Co3AlNi4 (P2/m) / PET-OMat-S (machine-learned potential) / shear modulus (Hill average) 81.51 GPa / Young's modulus (Hill average) 212.3 GPa / Poisson's ratio (Hill average) 0.302 / longitudinal speed of sound in a polycrystal 5.912 km/s / transverse speed of sound in a polycrystal 3.148 km/s / elastic Debye temperature 469.9 K